First-principles data

r2SCAN meta-GGA run on cubic trinickel aluminide [Pm3̄m], Cu3Au-type (L1_2), tensile loading in the [100] direction, zero transverse and shear stresses finished: true stress σ at a tensile strain of 1% = 1.50 GPa, true stress σ at a tensile strain of 2.5% = 4.03 GPa, true stress σ at a tensile strain of 5% = 8.68 GPa, true stress σ at a tensile strain of 7.5% = 13.4 GPa, true stress σ at a tensile strain of 10% = 18.2 GPa
RPBE run on cubic cobalt [Fm3̄m], [111] tensile deformation with full transverse and shear relaxation (remark: past the first instability in PBEsol) finished: true stress σ at a tensile strain of 12.5% = 27.2 GPa, true stress σ at a tensile strain of 15% = 29.5 GPa, true stress σ at a tensile strain of 17.5% = 31.1 GPa, true stress σ at a tensile strain of 20% = 32.0 GPa, true stress σ at a tensile strain of 22.5% = 32.4 GPa, true stress σ at a tensile strain of 25% = 32.6 GPa
r2SCAN meta-GGA run on cubic boron arsenide [F4̄3m], [210] tensile deformation with full transverse and shear relaxation finished: true stress σ at a tensile strain of 1% = 2.90 GPa, true stress σ at a tensile strain of 2.5% = 7.07 GPa, true stress σ at a tensile strain of 5% = 13.4 GPa, true stress σ at a tensile strain of 7.5% = 19.0 GPa, true stress σ at a tensile strain of 10% = 23.8 GPa, true stress σ at a tensile strain of 12.5% = 27.8 GPa
RPBE run on cubic calcium oxide [Fm3̄m], [111] tensile deformation with full transverse and shear relaxation finished: true stress σ at a tensile strain of 1% = 1.77 GPa, true stress σ at a tensile strain of 2.5% = 4.46 GPa, true stress σ at a tensile strain of 5% = 9.01 GPa, true stress σ at a tensile strain of 7.5% = 13.5 GPa, true stress σ at a tensile strain of 10% = 17.9 GPa, true stress σ at a tensile strain of 12.5% = 22.1 GPa